Calculated properties

Y3Ni8Ir (R-3m, no. 166) | r²SCAN | mean Bader basin volume (Y) 14.1 Å³ | mean Bader basin volume (Ni) 13.7 Å³ | mean Bader basin volume (Ir) 21.9 Å³
Hf2InB (P63/mmc, no. 194) | r²SCAN | mean Bader basin volume (Hf) 15.0 Å³ | mean Bader basin volume (In) 29.6 Å³ | mean Bader basin volume (B) 16.3 Å³
Hf3RhPd2Al3 (P-62m, no. 189) | r²SCAN | mean Bader basin volume (Hf) 14.3 Å³ | mean Bader basin volume (Rh) 29.3 Å³ | mean Bader basin volume (Pd) 26.3 Å³ | mean Bader basin volume (Al) 9.9 Å³
V2PdC (P63/mmc, no. 194) | r²SCAN | mean Bader basin volume (V) 9.0 Å³ | mean Bader basin volume (Pd) 18.5 Å³ | mean Bader basin volume (C) 10.3 Å³
Na2Sr2NpO6 (C2/m, no. 12) | r²SCAN+U | mean Bader basin volume (Na) 9.7 Å³ | mean Bader basin volume (Sr) 17.8 Å³ | mean Bader basin volume (Np) 14.2 Å³ | mean Bader basin volume (O) 19.0 Å³
Ca2FeSbO6 (I4/m, no. 87) | r²SCAN+U | mean Bader basin volume (Ca) 11.9 Å³ | mean Bader basin volume (Fe) 7.2 Å³ | mean Bader basin volume (Sb) 8.5 Å³ | mean Bader basin volume (O) 13.0 Å³
KCaZnBr5 (C2/c, no. 15) | r²SCAN+rVV10 | mean Bader basin volume (K) 23.1 Å³ | mean Bader basin volume (Ca) 13.7 Å³ | mean Bader basin volume (Zn) 13.8 Å³ | mean Bader basin volume (Br) 41.9 Å³
YbAuGaAl2 (I4mm, no. 107) | r²SCAN | mean Bader basin volume (Yb) 16.8 Å³ | mean Bader basin volume (Au) 33.1 Å³ | mean Bader basin volume (Ga) 26.3 Å³ | mean Bader basin volume (Al) 10.1 Å³
RbHgAsSe3 (P21/m) | r²SCAN+rVV10 | mean Bader basin volume (Rb) 28.0 Å³ | mean Bader basin volume (Hg) 23.9 Å³ | mean Bader basin volume (As) 18.6 Å³ | mean Bader basin volume (Se) 32.9 Å³
SrRhCuSi2 (I-4m2, no. 119) | r²SCAN | mean Bader basin volume (Sr) 17.0 Å³ | mean Bader basin volume (Rh) 20.9 Å³ | mean Bader basin volume (Cu) 14.6 Å³ | mean Bader basin volume (Si) 17.8 Å³
K3Ta2MoO9 (C2/m, no. 12) | r²SCAN+U | mean Bader basin volume (K) 15.4 Å³ | mean Bader basin volume (Ta) 9.1 Å³ | mean Bader basin volume (Mo) 9.3 Å³ | mean Bader basin volume (O) 12.9 Å³
Ti6Ga2C (Fm-3m, no. 225) | r²SCAN | mean Bader basin volume (Ti) 12.5 Å³ | mean Bader basin volume (Ga) 24.2 Å³ | mean Bader basin volume (C) 13.2 Å³
La8IrIn2 (C2/m) | r²SCAN | mean Bader basin volume (La) 29.3 Å³ | mean Bader basin volume (Ir) 34.6 Å³ | mean Bader basin volume (In) 40.4 Å³
RbGaPaBr6 (P-31c, no. 163) | r²SCAN+rVV10 | mean Bader basin volume (Rb) 29.5 Å³ | mean Bader basin volume (Ga) 23.9 Å³ | mean Bader basin volume (Pa) 20.9 Å³ | mean Bader basin volume (Br) 43.5 Å³
Nb4Rh (Fmmm, no. 69) | r²SCAN | mean Bader basin volume (Nb) 17.0 Å³ | mean Bader basin volume (Rh) 17.6 Å³
VOF3 (P41, no. 76) | r²SCAN | mean Bader basin volume (V) 6.6 Å³ | mean Bader basin volume (O) 14.7 Å³ | mean Bader basin volume (F) 13.4 Å³